Ti2RhSi2 [C2/m], (100) surface, 8.6 Å film
functional: PET-OMat-S (machine-learned potential)
surface formation energy: 2.0 J/m^2